{"formula": "VKHFBr₂", "sg": "Pmmm, orthorhombic", "case": "lattice parameters set to KVHFCl₂ values", "xc": "PBEsol", "average distance from each atom to its closest neighbor [Å]": 2.249, "average distance from the Br site to its first coordination shell [Å]": 2.414}